Calculations on the reaction O-AlEt2* + H2O → O-AlEt(OH)* + C2H6 (co-reactant's ligand exchange; following O-H* + AlEt3 → O-AlEt2* + C2H6; the grafted Al is bonded to one O and one OH of the surface) on α-cristobalite SiO2(101) with 4.9 single silanols per nm² (1.63 nm² cell) with r2SCAN+rVV10 yield a Bader atomic charge Q(Al) of the reacting atom in the transition-state structure of 2.49 e and a Bader atomic charge Q(C) of the reacting atom in the transition-state structure of -0.62 e.

With r2SCAN+rVV10, we obtain for Si-doped antipolar o-ZrO2 (Pbca) with Si on 6.25% of cation sites and 3.12% of O sites vacant without charge compensation (σ = 0, single SQS configuration, Zr30Si2O62) an average AIM (Bader) charge of Si of 2.09 e, an average AIM (Bader) charge of Zr of 2.67 e and an average AIM (Bader) charge of O of -1.36 e.

With RPBE//rev-vdW-DF2, we obtain for CH2CC adsorbed on Al/Ir-terminated IrAl(110) (remark: the same calculation in rev-vdW-DF2 missed its lab check) a formation energy relative to CH4(g) and H2(g) of 4.95 eV.

Calculations on gaseous SMe (name: methanethiyl radical) with binary-encounter-Bethe (BEB) theory on Hartree-Fock orbitals with an ωB97M-V threshold (remark: not checked against measurements) yield a total ionization cross section at an incident electron energy of 70 eV of 6.60 Å², a total ionization cross section at an incident electron energy of 100 eV of 6.26 Å², a total ionization cross section at an incident electron energy of 200 eV of 4.78 Å², a total ionization cross section at an incident electron energy of 500 eV of 2.72 Å² and a total ionization cross section at an incident electron energy of 1000 eV of 1.62 Å².